Calculated properties

crystal; space group; case; theory; remark; result
zirconium disilicide; Cmcm; 0.2 at.% excess Si; PBEsol + transition-state theory with r2SCAN vibrations; "the same calculation in r2SCAN missed its lab check on diffusion in compounds; a lower path may exist"; "Ea(Zr, ∥ c, 300 °C) for net transport, non-tracer 4.30 eV; base-10 logarithm of the net-transport diffusion coefficient of zirconium along [001], as distinct from its tracer value, in cm²/s at 100 °C -58.9; base-10 logarithm of the net-transport diffusion coefficient of zirconium along [001], as distinct from its tracer value, in cm²/s at 300 °C -38.6; base-10 logarithm of the net-transport diffusion coefficient of zirconium along [001], as distinct from its tracer value, in cm²/s at 400 °C -33.0"
solid B3N3H3Br3 (SMILES BrB1NB(Br)NB(Br)N1); -; molecular crystal, space group Pnma, 4 formula units per primitive cell; r2SCAN-D4//rev-vdW-DF2; "the same calculation in rev-vdW-DF2 missed its lab check on differences between like compounds; melting and decomposition are ignored"; "log10 of the vapor pressure in Pa at 25 °C 0.6; log10 of the vapor pressure in Pa at 50 °C 1.7; log10 of the vapor pressure in Pa at 100 °C 3.4; log10 of the vapor pressure in Pa at 150 °C 4.7; T_sub at a vapor pressure of 1 Torr 334 K"
Cr-doped wurtzite AlN with Cr on 16.7% of cation sites; -; stress-free, one quasi-random Al40Cr8N48 cell; HSE06; the same calculation in r2SCAN+rVV10 missed its lab check; "high-frequency dielectric constant perpendicular to the c axis 5.12; extraordinary component of the high-frequency dielectric tensor, E ∥ c 5.12"
initially bare AlN(101̄0) surface at HBr coverage of 6.5 nm⁻²; -; 0.93 nm² cell; HSE06//r2SCAN+rVV10; -; "valence band maximum of the slab's upper half relative to vacuum -6.67 eV; E_LUMO − E_vac for the upper half of the slab -2.68 eV"